{"formula": "TiN(111) with 1 ML O on the next N sites, H on 1/3 of the O, and adsorbed AsH3", "case": "coverage 1.08 per nm², intact", "xc": "r2SCAN+rVV10", "remark": "an idealized termination", "shortest nonbonded As···H distance between adsorbate As and surface H [angstrom]": 2.54, "largest As-H bond length change, adsorbed minus free molecule [angstrom]": -0.006}
{"formula": "AsEt3 adsorbed on hydroxylated α-Al2O3(0001), with 15.3 bridging OH per nm²", "case": "coverage 0.73 per nm², intact", "xc": "r2SCAN+rVV10", "shortest nonbonded As···H distance between adsorbate As and surface H [angstrom]": 2.59}